[r2SCAN] Au1 Bi1 Ce1 O6 Sr1 in Pm, no. 6, (100) surface plane (remark: may be polar): γ_surf = 0.83 J m-2
[r2SCAN] cesium monosilicide in I4₁/acd, no. 142, (112) surface plane: γ_surf = 0.19 J m-2
[r2SCAN] Fe4 Ga1 Ni1 Pt2 in I4/mmm, no. 139, (101) surface plane: γ_surf = 1.88 J m-2
[r2SCAN+rVV10] magnesium carbodiimide in C2/m, no. 12, (010) surface plane: γ_surf = 0.65 J m-2